SrV3Si2 (space group Cmcm) was studied in r2SCAN meta-GGA, where its magnetization M equals 0.00 μB per atom.